Computed values

a freestanding Hf0.5Zr0.5O2 membrane with (111) faces and 2 cation layers, derived from the polar oIII polymorph (Pca2_1) (pristine surfaces, after in-plane lattice relaxation, polar axis [001], Hf and Zr occupying alternate planes, areas and face polarity assigned from the unrelaxed cut) was studied in r²SCAN+rVV10 (remark: not checked against measurements; the film left that phase as it relaxed, and what it became depends on the search), where its interlayer spacing between cation layers 1 and 2 (numbered from the positively polarized surface) equals 3.189 Å.
the Rh + Re system (two neutral atoms in free space) (lowest electronic state found, unrestricted calculation) was studied in scalar-relativistic MP2 (remark: less sure, as one determinant describes the pair poorly; unlike r2SCAN's), where its number of spin-up minus spin-down electrons with the atoms 2.2 Å apart equals 2.
solid Sn(C7H5O2)(Me)3 (C7H5O2 has SMILES O=c1cccccc1[O-]) (molecular crystal, space group P21/c, 4 formula units per primitive cell) was studied in r²SCAN-D4//rev-vdW-DF2 (remark: the same calculation in rev-vdW-DF2 missed its lab check on differences between like compounds), where its static-lattice sublimation energy equals 97.4 kJ mol⁻¹, its sublimation enthalpy at 298 K, estimated as the static lattice energy magnitude minus 2RT equals 92.5 kJ mol⁻¹ and its van der Waals (D4) contribution to the static-lattice sublimation energy equals 58.5 kJ mol⁻¹.
A C atom (in C6H18N3Zr; bonded to 3 H and N; C-N 1.47 Å; one of 5 alike) of reacted ZrCp(NMe2)3 (split into C6H18N3Zr (on Al and O) and C5H5 (on Al)) on clean (0001) face of Al2O3 in the alpha phase (adsorption density 0.73 nm⁻²) was studied in HSE06 ΔSCF on r²SCAN+rVV10 geometries (remark: not checked against measurements; other products may be lower), where its C 1s core-level shift (CLS) referenced to C with 3 H and one N as bonded neighbors in an isolated ZrCp(NMe2)3 molecule equals 0.13 eV.
Within LAK with a full core hole on r²SCAN geometries, an O atom (neighbours Zn at 1.99 Å (which has 4 O), Zn at 2.01 Å (4 O), Zn at 2.11 Å (4 O), In at 2.18 Å (6 O)) in amorphous In-Ga-Zn-O (In:Ga:Zn = 1:1:4) (no defects, quench #4, broadening = 1 eV, energy calibrated to expt. ZnO peak) (remark: such values missed their lab check; a learned potential made the glass) is found to have an O K-edge absorption onset at a cross section of 0.25 Mb of 531.88 eV, an intensity-weighted mean energy of the O K-edge absorption (528–548 eV) of 538.15 eV, a photon energy of the 1st of 3 absorption maxima at the oxygen K edge of 534.6 eV, a hν at the 2nd of 3 O K-edge absorption maxima of 537.2 eV and a position of the 3rd of 3 oxygen K-edge X-ray absorption peaks of 544.0 eV.
Within r²SCAN+rVV10, one triplet O2 molecule in vitreous HfSiO4 (bottleneck of one simulation box, ring composition Hf1Si5O6, nearest atom of the unperturbed glass 1.89 Å from the center, minimum guest–host separation r(O···O) = 2.37 Å) (remark: a learned potential made the glass; the search can miss sites where the gas takes an electron or reacts) is found to have a hop length of 4.0 Å, a max net atomic shift over the hop (glass atoms only) of 0.4 Å, a single-hop migration barrier from the shallower site (coarser settings) of 0.76 eV and an energy barrier for that single jump from its lower-energy side at coarser settings of 1.34 eV.
An ordered monolayer of the thiol C8H18S (R-SH → RS* + H*, R = octyl, H* on a surface anion) on bare monoclinic HfO2(001) substrate was studied in BEEF-vdW on rev-vdW-DF2 geometries (remark: not checked against measurements; a small difference, which magnifies errors; at one density or more, includes a rearrangement of the surface), where its ΔE_rxn per additional molecule for a coverage change from 2.53 to 3.79 nm⁻² (exothermic if negative) equals -1.0 eV.
Hf on Mo's site in 3R-MoS2 (R3m) (in the growth that favours it most, with chemical potentials relative to the elements of -2.44 eV for Hf and 0 eV for Mo) was studied in r²SCAN+rVV10 with HSE06 band edges (remark: not checked against measurements), where its charge-state -1 formation energy (EF at the VB maximum) equals 2.02 eV, its charge-state -2 formation energy (EF at the VB maximum) equals 2.75 eV and its defect formation enthalpy with the Fermi energy at midgap equals 1.30 eV.
anatase TiO2 (stress-free, space group I41/amd) was studied in GGA-PBEsol (remark: not checked against measurements), where its minimum Γ-point optical phonon wavenumber (24-atom cell, without LO/TO splitting) equals 69 cm-1 and its frequency of the highest zone-center optical mode (24 atoms per cell, no LO/TO splitting) equals 807 cm-1.
An In atom (bonded to 6 O; 3.32 Å from the defect) at an O vacancy (charge 0; the missing O was bonded to 1 In and 3 Zn; nearest metals Zn at 1.7 Å, Zn at 1.8 Å, In at 2.0 Å, Zn at 2.4 Å and In at 3.3 Å) in amorphous In-Zn oxide (In:Zn = 1:3) was studied in r²SCAN (remark: such values missed their lab check, which had only other elements; a learned potential made the glass; the sign means little, as η is near 1), where its ¹¹⁵In nuclear quadrupole coupling constant (C_Q) equals 139 MHz and its electric field gradient asymmetry parameter equals 0.94.
Within DD-r²SCAN, a beryllium-on-silicon substitution (Be(Si)) in 4H-SiC (at a hexagonal (h) Si lattice site, total spin moment 1 μB in the -1 charge state and 0 μB in the -2 charge state) (remark: such values missed their lab check) is found to have a Franck–Condon shift dFC in charge state -1, from the geometry of charge state -2 of 0.55 eV, a Huang–Rhys factor on the q = -1 potential energy surface, starting from the q = -2 structure of 9.2, an effective vibrational energy ħΩ of the charge -1 state along the -1/-2 configuration coordinate of 54 meV, a Franck–Condon shift dFC in charge state -2, from the geometry of charge state -1 of 0.79 eV, a Huang–Rhys factor on the q = -2 potential energy surface, starting from the q = -1 structure of 10 and an effective vibrational energy ħΩ of the charge -2 state along the -1/-2 configuration coordinate of 74 meV.
Within CCSD(T)//ωB97X-D3(BJ), bond scission in a free ScO(OH) molecule to form ScO and OH (remark: not checked against measurements) is found to have a dissociation energy at 0 K of 4.77 eV.
the Sc + Hf system (two neutral atoms in free space) (lowest-energy electronic solution found, vs. two non-interacting atoms) was studied in scalar-relativistic Hartree-Fock (remark: not checked against measurements), where its E_int at R = 0.3 Å equals 8568.6 eV, its E_int at R = 0.35 Å equals 5708.9 eV, its E_int at R = 0.4 Å equals 3905.8 eV, its E_int at R = 0.45 Å equals 2718.7 eV, its E_int at R = 0.5 Å equals 1939.6 eV and its E_int at R = 0.6 Å equals 1061.8 eV.
the gas-phase reaction Mg(NH2)2 → Mg(NH2) + NH2 was studied in ωB97M-V//PBE0-D3(BJ) (remark: not checked against measurements), where its ΔH_diss(298 K) of the bond equals 359.8 kJ mol⁻¹, its ΔGr at 298 K and 1 bar equals 316 kJ mol⁻¹, its ΔGr at 500 K and 1 bar equals 286 kJ mol⁻¹ and its ΔGr at 700 K and 1 bar equals 257 kJ mol⁻¹.
the reaction CHCCCHO* → CCCHO* + CH* on Mo(110) was studied in RPBE//rev-vdW-DF2 (remark: not checked against measurements), where its surface reaction energy ΔE, each adsorbate in its own cell equals -0.49 eV.
Within LAK on r²SCAN geometries, an In atom (with a share of the trapped electrons; neighbours O at 2.01, 2.19 and 2.31 Å; nearest metal In at 2.72 Å; 2.7 Å from the defect) at interstitial H (charge -1; as a hydroxyl; nearest metals Zn at 2.6 Å, Zn at 2.6 Å, In at 2.7 Å, Ga at 2.8 Å and Ga at 3.1 Å) in reduced-density amorphous InGaZnO4 (ρ = 4.75 g cm⁻³) (remark: such values missed their lab check, which had only other elements; a learned potential made the glass; metals trap two of the electrons, and in HSE06 such forms are almost never as stable as charge +1) is found to have a ¹¹⁵In nuclear quadrupole coupling constant (C_Q) of -487 MHz and an electric field gradient asymmetry parameter of 0.46.
Within GGA-PBEsol, an S atom in an interstitial site of the asymmetric 70° (10 -6 -4 1)/(8 -6 -2 -9) GB in hcp Ru (site 40 of 76, sorted from most to least stable with an ML potential, 0.99 solute atoms nm⁻²) (remark: not checked against measurements) is found to have a binding energy relative to the solute's most stable bulk Ru site, negative when bound of -0.92 eV.
The initial uptake of MoO2Cl2 with no inhibitor on bare Mo(110) versus 4H-SiC(0001), with one H on each top Si atom (precursor pressure at the surface 10 Pa) was studied in transition-state theory on rev-vdW-DF2//r²SCAN+rVV10 (no better than guessing on published processes) (remark: this method missed its lab check on sticking probabilities; first steps on ideal surfaces, not a film's selectivity; this approach missed its lab check on selectivity; uptake on Mo(110) may be too high), where its log10 of the uptake rate on Mo(110) over that on H-terminated SiC (250 °C) equals 13.7.
ZrO2 in the polar orthorhombic Pca2_1 structure with Gd replacing 3.12% and Sc replacing 3.12% of the cations, charge-balanced by vacancies on 1.56% of the O sites (no applied stress, one quasirandom Zr30GdScO63 supercell, single-domain homogeneous reversal by way of the T phase (P4_2/nmc)) was studied in r²SCAN+rVV10 (remark: this method missed its lab check; real films switch at far lower fields), where its intrinsic coercive field from the maximum slope of the switching path, forward equals 8.4 MV/cm and its ideal coercive field from the steepest point of the switching energy profile, backward equals 7.2 MV/cm.
Within binary-encounter-Bethe (BEB) theory on Hartree-Fock orbitals with an ωB97M-V threshold, gaseous Mo(CO)4(NH3) (name: amminetetracarbonylmolybdenum) (remark: not checked against measurements; Hartree-Fock's electronic state may differ from DFT's) is found to have an electron collisional ionisation rate coefficient in a Maxwellian plasma with kT_e = 2 eV of 1.4e-15 m³/s, an electron collisional ionisation rate coefficient in a Maxwellian plasma with kT_e = 3 eV of 7e-15 m³/s, an electron collisional ionisation rate coefficient in a Maxwellian plasma with kT_e = 5 eV of 3.2e-14 m³/s and an electron collisional ionisation rate coefficient in a Maxwellian plasma with kT_e = 10 eV of 1.4e-13 m³/s.
Within r²SCAN, an O atom (bonded to 1 In and 2 Ga at 1.85 to 2.08 Å) in amorphous In-Ga-Zn-O (In:Ga:Zn = 4:2:3) (pristine, quenched model 1) (remark: such values missed their lab check; a learned potential made the glass) is found to have a ¹⁷O quadrupole coupling constant (C_Q) of 5.62 MHz and an electric field gradient asymmetry parameter of 0.06.
An O atom (bonded to 2 Ga and 2 Zn; 2.81 Å from the defect) at interstitial H (charge -1; as H on metal; nearest metals Zn at 1.6 Å, In at 2.1 Å, Ga at 2.4 Å, Ga at 3.1 Å and Ga at 3.2 Å) in amorphous In-Ga-Zn oxide (In:Ga:Zn = 1:3:2) was studied in LAK on r²SCAN geometries (remark: such values missed their lab check; a learned potential made the glass; usually not the lowest form at this charge; includes a lasting rearrangement of the glass), where its ¹⁷O quadrupole coupling constant (C_Q) equals -2.80 MHz.
gaseous La(NH2) (name: amidolanthanum) was studied in ωB97M-V//ωB97X-D3(BJ) (remark: not a one-electron transition, so may not be a spectrum's first strong band), where its ΔE_relax (cation, neutral geometry → cation geometry) equals -0.03 eV.
the gas-phase dissociative ionization e⁻ + CuH(acac) → CuH + acac⁺ (rearranged) + 2 e⁻ (acac: acetylacetonato) was studied in PBE0-D3(BJ)//ωB97X-D3(BJ) (remark: not checked against measurements), where its thermochemical threshold at 0 K equals 10.99 eV.